We ran r2SCAN+rVV10 on (0001)-oriented wurtzite Al0.86B0.14N between shorted (111)-oriented tantalum electrodes (8 cation planes thick, ordered alloy with zigzag chains of the rarer cation, bcc Ta strained to fit the film, single domain, at the interface that the polarization points toward) (remark: not checked against measurements; an electrode reconstructed; an interface reacted) and found that its density of atomic contacts across the interface between film-side N and electrode-side Ta is 5.4 per nm², its shortest N(film)–Ta(electrode) distance is 2.27 Å, its interatomic distance averaged over N(film)···Ta(electrode) contacts is 2.45 Å, its density of atomic contacts across the interface between film-side Al and electrode-side Ta is 28.7 per nm², its shortest Al(film)–Ta(electrode) distance is 2.61 Å and its interatomic distance averaged over Al(film)···Ta(electrode) contacts is 2.96 Å.